Task: estimate the PBEsol result for a (10-10) slab of MoCrC2 (P-3m1, trigonal) (4.9 Å thick film) (remark: doubtful).
Answer: computed E_gap 0.00 eV

Task: estimate the PBEsol result for a (010) slab of InSc2BN4 (Cm, monoclinic) (8.6 Å thick film) (remark: doubtful: the cells may differ in a second way, such as a distortion that only some of them made, so their differences needn't come from the stated change).
Answer: computed E_gap 1.40 eV

Task: estimate the LDA result for a two-dimensional (2D) nanosheet of GeBiSbTe4 (R3m, rhombohedral) (1L nanosheet).
Answer: computed E_gap 0.82 eV
Experiment gives bulk GeBiSbTe4 (trigonal, R-3m) a band gap of 0.2 eV.

Q: What does LDA give for a (010) slab of ZrTiSi2 (Pmc21, orthorhombic) (10.4 Å thick film)?
A: The computed E_gap is 0.00 eV.